ordered Mg$_{0.75}$Zn$_{0.25}$Se (Pm-3m)
functional: GGA-PBEsol
G$_{Hill}$: 42.55 GPa
E$_{Hill}$: 105.9 GPa
elastic tensor component C$_{11}$: 129.1 GPa
elastic tensor component C$_{12}$: 38.89 GPa
elastic tensor component C$_{44}$: 40.92 GPa
Poisson's ratio ν$_H$ in the Hill approximation: 0.244